First-principles data

Within HSE06+D3, C5Cl3BrOS (#14) is found to have an average Cl-site bond length (first coordination sphere) of 1.701 angstrom.